iPrOH adsorbed on β-Si3N4(0001) with 6.0 F and 6.0 NH per nm², adsorbed without dissociation, 0.67/nm² / r²SCAN+rVV10 (remark: not checked against measurements) / E$_{slab}$+ads − E$_{slab}$ − E$_{ads}$,free -0.63 eV
H2S adsorbed on bare β-Ga2O3(010), coverage 0.73 per nm², intact / r²SCAN+rVV10 (remark: not checked against measurements; the surface is metastable, as it has a lower form; at best metastable, as a reacted form is lower in r2SCAN+rVV10) / E$_{slab}$+ads − E$_{slab}$ − E$_{ads}$,free -1.07 eV
SiH2(NHtBu)2 adsorbed on amorphous SiO2 with 4.1 Si-CH3 per nm², adsorbed without dissociation, 0.69/nm² / ωB97M-V//r²SCAN+rVV10 (remark: not checked against measurements; one small patch, and a learned potential made the glass) / E$_{slab}$+ads − E$_{slab}$ − E$_{ads}$,free -0.74 eV
H$_{2}$Se adsorption complex on clean Co(0001), adsorbed without dissociation, 1.19/nm² / vdW-DF2 (remark: the same calculation in r2SCAN+rVV10 missed its lab check; at best metastable, as a reacted form is lower in r2SCAN+rVV10) / E$_{slab}$+ads − E$_{slab}$ − E$_{ads}$,free -0.44 eV
CO* on mixed Ru/Si-terminated RuSi(110) (CsCl structure) / r²SCAN+rVV10//rev-vdW-DF2 (remark: the same calculation in rev-vdW-DF2 missed its lab check) / chemisorption or physisorption energy (negative if bound) -1.87 eV / formation energy relative to CH$_{4}$(g), H$_{2}$O(g) and H$_{2}$(g) 1.20 eV
NiCp2 adsorbed on Ni(111) / r²SCAN+rVV10//rev-vdW-DF2 (remark: the same calculation in rev-vdW-DF2 missed its lab check) / chemisorption or physisorption energy (negative if bound) -1.64 eV / energy of formation from Ni(s), CH$_{4}$(g) and H$_{2}$(g) 12.43 eV
Al(N(CH3)2)2Cl adsorbed on Al-terminated Al3Ti(110) / RPBE//rev-vdW-DF2 (remark: the same calculation in rev-vdW-DF2 missed its lab check) / chemisorption or physisorption energy (negative if bound) -1.31 eV / formation energy with Al(s), CH$_{4}$(g), NH$_{3}$(g), HCl(g) and H$_{2}$(g) as reference species 1.88 eV
Al(acac)I2 adspecies on the (111) surface of Al/Sc-terminated Al$_{3}$Sc, acac: acetylacetonate / RPBE//rev-vdW-DF2 (remark: the same calculation in rev-vdW-DF2 missed its lab check) / chemisorption or physisorption energy (negative if bound) -0.06 eV / formation energy with Al(s), CH$_{4}$(g), H$_{2}$O(g), HI(g) and H$_{2}$(g) as reference species 2.46 eV
O$_{2}$ adsorption complex on clean W(110), adsorbed without dissociation, 0.88/nm² / rev-vdW-DF2 (remark: the same calculation in r2SCAN+rVV10 missed its lab check; at best metastable, as a reacted form is lower in r2SCAN+rVV10) / E$_{slab}$+ads − E$_{slab}$ − E$_{ads}$,free -1.62 eV
Si-terminated TiSi(210) (lattice constants b < c < a) with adsorbed N$_{2}$ / optB88-vdW//rev-vdW-DF2 (remark: the same calculation in rev-vdW-DF2 missed its lab check) / chemisorption or physisorption energy (negative if bound) -0.71 eV / ΔE$_{form}$ (ref. NH$_{3}$(g) and H$_{2}$(g)) 0.84 eV
MeOH adsorbed on Si(111), with one Cl on each top Si atom, adsorbed without dissociation, 0.87/nm² / RPBE-D3//r²SCAN+rVV10 (remark: not checked against measurements) / E$_{slab}$+ads − E$_{slab}$ − E$_{ads}$,free -0.20 eV
AsH$_{3}$ adsorbed on OH-terminated amorphous InGaZnO$_{4}$ (6.9 OH nm⁻²), adsorbed without dissociation, 0.86/nm² / rev-vdW-DF2//r²SCAN+rVV10 (remark: not checked against measurements; one small patch, and a learned potential made the glass; the surface is metastable, as it has a lower form) / E$_{slab}$+ads − E$_{slab}$ − E$_{ads}$,free -0.37 eV